DFT results

strontium chromium oxide Sr4Cr3O9 (C2), element: Cr; PBEsol+U+V; average linear-response Hubbard U: 6.54 eV; average metal–ligand intersite Hubbard V from linear response: 1.15 eV; d-state share of the valence band edge calculated with PBEsol+U+V: 14 %
barium copper iridium oxide Ba2CuIrO6 (I4/m), element: Ir; PBEsol+U+V; average linear-response Hubbard U: 4.70 eV; average metal–ligand intersite Hubbard V from linear response: 1.28 eV; d-state share of the valence band edge calculated with PBEsol+U+V: 16 %
spinel CoFe2O4 (Fd-3m), element: Fe; PBEsol+U+V; average linear-response Hubbard U: 5.72 eV; average metal–ligand intersite Hubbard V from linear response: 0.86 eV; d-state share of the valence band edge calculated with PBEsol+U+V: 20 %
VTcOF5·4H2O (P21), element: V; PBEsol+U+V; average linear-response Hubbard U: 6.35 eV; average metal–ligand intersite Hubbard V from linear response: 1.57 eV; d-state share of the valence band edge calculated with PBEsol+U+V: 65 %
beta-Mn2V2O7 (C2/m), element: Mn; PBEsol+U+V; average linear-response Hubbard U: 7.26 eV; average metal–ligand intersite Hubbard V from linear response: 1.14 eV; d-state share of the valence band edge calculated with PBEsol+U+V: 24 %